{"formula": "Pt(001)/P4mm-BaTiO₃(001)/Pt(001) junction in short circuit", "case": "17 cation planes thick, ending in TiO2, at -1% biaxial strain, fcc Pt strained to fit the film, abrupt single-domain model, planes counted from the interface that the polarization points away from", "xc": "r2SCAN+rVV10", "remark": "not checked against measurements", "out-of-plane polar displacement of cations relative to anions in cation layer 7 [Å]": 0.14, "out-of-plane polar displacement of cations relative to anions in cation layer 8 [Å]": 0.12, "out-of-plane polar displacement of cations relative to anions in cation layer 9 [Å]": 0.14, "out-of-plane polar displacement of cations relative to anions in cation layer 10 [Å]": 0.12, "out-of-plane polar displacement of cations relative to anions in cation layer 11 [Å]": 0.14, "out-of-plane polar displacement of cations relative to anions in cation layer 12 [Å]": 0.12}
{"formula": "an isolated pair of neutral Ba and Re atoms", "case": "lowest electronic state found, relative to the separate atoms", "xc": "scalar-relativistic CCSD(T)", "remark": "not checked against measurements; lacks spin-orbit coupling, which matters here", "interaction energy at a separation of 1.2 Å [eV]": 134.5, "interaction energy at a separation of 1.3 Å [eV]": 87.09, "interaction energy at a separation of 1.4 Å [eV]": 56.24, "interaction energy at a separation of 1.5 Å [eV]": 35.75, "interaction energy at a separation of 1.6 Å [eV]": 22.41, "interaction energy at a separation of 1.8 Å [eV]": 8.247}
{"formula": "monoclinic Hf₀.₅Zr₀.₅O₂ (P21/c) alloyed with In and Ta at 12.5% and 12.5% of the metal sites, respectively", "case": "stress-free, one quasi-random Hf12Zr12In4Ta4O64 cell", "xc": "DFT-PBEsol", "mean static dielectric constant at fixed strain": 20.2, "smallest principal component of the clamped static dielectric tensor": 16.4, "middle eigenvalue of the static dielectric tensor at fixed strain": 21.3, "largest principal static dielectric constant at fixed strain": 22.9}
{"formula": "a free-standing (111) film of 8 cation layers cut from polar orthorhombic (Pca21) HfO2", "case": "polar axis c, with 1 × (OH⁻ added on the positive face and H⁺ added on the negative face) per 45 Å² cell", "xc": "PBEsol on r2SCAN+rVV10 geometries", "remark": "not checked against measurements; sensitive to the arrangement of H", "electron potential energy in vacuum outside the positive polar surface minus that outside the negative one [eV]": 0.65}
{"formula": "diamond cubic Si", "sg": "Fd-3m", "case": "Re on Si's site, charge 0, spin 1/2, about D2d symmetry, nucleus: Si with 4 Si at 2.35 to 2.36 Å, 4.52 Å from the atom with the most spin, mean of 4 alike", "xc": "DFT-HSE06", "remark": "a mean over unlike nuclei or directions", "net spin within the atom's Voronoi cell [electrons]": 0.001}
{"formula": "ligand-exchange pathway from MoO₂F₂ + AlH(CH₃)₂ to MoH(O)₂F + Al(CH₃)₂F in the gas phase", "xc": "transition-state theory with Eckart tunneling on ωB97M-V//ωB97X-D3(BJ)", "remark": "not checked against measurements; in ωB97M-V at 300 °C it's limited by collisions, so only an upper bound; overstated, as the saddle lies below the reactants", "log₁₀ of the second-order rate constant (cm³ molecule⁻¹ s⁻¹) in the infinite-pressure limit at 100 °C": -9.5, "log₁₀ of the second-order rate constant (cm³ molecule⁻¹ s⁻¹) in the infinite-pressure limit at 200 °C": -9.4, "log₁₀ of the second-order rate constant (cm³ molecule⁻¹ s⁻¹) in the infinite-pressure limit at 300 °C": -9.4, "log₁₀ of the second-order rate constant (cm³ molecule⁻¹ s⁻¹) in the infinite-pressure limit at 400 °C": -9.3}
{"formula": "amorphous In-Ga-Zn-O (In:Ga:Zn = 1:3:6)", "case": "Ga atom (neighbours O at 1.84, 1.90 and 1.91 Å; H at 1.56 Å; nearest metal Zn at 2.91 Å; 1.56 Å from the defect) at an O vacancy holding one H (charge +1; as H on metal; the missing O was bonded to 1 In, 1 Ga and 1 Zn; nearest metals Ga at 2.0 Å, Zn at 2.3 Å, In at 2.7 Å, Zn at 3.3 Å and Zn at 3.5 Å)", "xc": "DFT-r2SCAN", "remark": "not checked against measurements; a learned potential made the glass; includes a lasting rearrangement of the glass; without the cell's charged background, about 0.2 eV higher per unit of positive charge; with the core hole its sign may differ", "initial-state Ga 1s core-level shift (CLS) from the mean Ga binding energy in the defect-free film [eV]": 0.30, "ΔEB(Ga 1s, initial state) with respect to the same site in the defect-free cell [eV]": 0.02}
{"formula": "Ru in place of one Si atom 0.6 Å below the Si-terminated hexagonal MoSi2(10-11) surface", "xc": "RPBE on rescaled rev-vdW-DF2 geometries", "remark": "the same calculation in rev-vdW-DF2 missed its lab check on pure metals", "ΔE_sub (Ru from Ru(s), Si to Si(s)) [eV]": 1.27, "segregation energy ΔE_seg referenced to a like site 4.5 Å beneath the surface (negative values favour this site) [eV]": -0.79}
{"formula": "amorphous InGaZnO4 (cooled at 270 K/ps)", "case": "O atom (bonded to 1 In and 2 Ga at 1.80 to 2.16 Å), defect-free, quenched sample 5", "xc": "HSE06 on r2SCAN geometries", "remark": "such values missed their lab check; a learned potential made the glass", "¹⁷O quadrupole coupling constant (C_Q) [MHz]": 4.80}
{"formula": "substitutional Zn at the Ir site 0.8 Å below the Si-terminated IrSi(011) surface", "case": "axes b < a < c", "xc": "rev-vdW-DF2", "signed vertical distance of Zn above the clean slab's top atoms [Å]": -0.57, "deviation of the zinc atom from the regular lattice position [Å]": 0.38, "d_min(Zn–Si) [Å]": 2.49, "d_min(Zn–Ir) [Å]": 2.69, "Bader effective charge of Zn [e]": 0.36, "maximum host-atom displacement [Å]": 0.31}
{"formula": "WSi₂", "sg": "I4/mmm", "case": "free-standing wire, 0.48 nm across and running along [110],, 6 atoms per repeat, as W2Si4", "xc": "PBEsol on rescaled r2SCAN geometries", "remark": "not checked against measurements; partly reconstructed from the ideal cut; run without spin, though it may be magnetic", "excess energy with respect to bulk at 0 K [eV atom⁻¹]": 1.695, "effective surface energy γ_eff at 0 K (excess energy per nominal area) [J m-2]": 2.41}
{"formula": "isolated neutral Na–Pt diatomic system", "case": "lowest electronic state found, relative to the separate atoms", "xc": "scalar-relativistic CCSD(T)", "remark": "not checked against measurements; lacks spin-orbit coupling, which matters here", "interaction energy at a separation of 1.5 Å [eV]": 9.422, "interaction energy at a separation of 1.6 Å [eV]": 5.577, "interaction energy at a separation of 1.8 Å [eV]": 1.443, "interaction energy at a separation of 2 Å [eV]": -0.672, "interaction energy at a separation of 2.2 Å [eV]": -1.857}
{"formula": "clean Cu(111)", "case": "H2 adsorbed on a full inhibitor layer of pivalic acid (bound by tBuCOOH → C5H9O2* + ½ H2; 3.4 per nm²), 1.48 nm² cell, gas at 10 Pa", "xc": "transition-state theory on optB88-vdW//r2SCAN+rVV10", "remark": "r2SCAN+rVV10 missed its lab check on layers' densities and losses", "log10 of the equilibrium site occupancy (fraction of sites) by the intact molecule at 250 °C, neglecting reactions": -8.8}
{"formula": "aqueous conversion of [In(C2O4)3]³⁻ (distorted octahedral, singlet, ligand bound by 6 carboxyl O) to [In(C2O4)3(H2O)]³⁻ (capped trigonal prismatic, singlet, ligand bound by 6 carboxyl O)", "case": "balanced by liquid water; ligand, in any protonation state: oxalate", "xc": "r2SCAN-D4/SMD//B3LYP-D4 with no outer waters", "remark": "not checked against measurements", "standard ΔG at 25 °C [kJ/mol]": 18.4}
{"formula": "amorphous In-Ga-Zn-O (In:Ga:Zn = 3:1:2)", "case": "Zn atom (bonded to 4 O at 1.93 to 2.06 Å), defect-free, quenched sample 3", "xc": "LAK on r2SCAN geometries", "remark": "such values missed their lab check; a learned potential made the glass", "⁶⁷Zn quadrupolar coupling constant C_Q [MHz]": 29.3}
{"formula": "AlSb", "sg": "F4̄3m", "case": "Frank partial bounding an intrinsic stacking fault, Burgers vector 1/3⟨111⟩, line along ⟨110⟩, fault plane (111), lowest core structure found, dipole array with cores 18 Å apart", "xc": "DFT-r2SCAN", "remark": "not checked against measurements", "min. bond angle (Sb core) [deg]": 70, "max. bond angle, Sb dislocation core [deg]": 151, "(ΔV/V_bulk)_min of the atomic Voronoi cells at the Sb core [%]": -5.5, "max[(V_Voronoi − V_bulk)/V_bulk] over atoms at the Sb core [%]": 17.0}